α-cristobalite SiO2(101) with 4.9 single silanols per nm², reaction O-H* + LaCp3 → O-La(C5H5)2* + CpH (first ligand exchange), 1.63 nm² cell by rev-vdW-DF2//r²SCAN+rVV10 (remark: not checked against measurements) -> reactant E<sub>ad</sub> (negative for exothermic adsorption) -1.46 eV, reaction energy from separated reactants to separated products -0.28 eV, overall reaction energy at the most favourable site found (isolated reactants → isolated products) -0.93 eV, reaction energy from isolated reactants to adsorbed products (before desorption) -1.24 eV, desorption energy of the gas-phase product 0.96 eV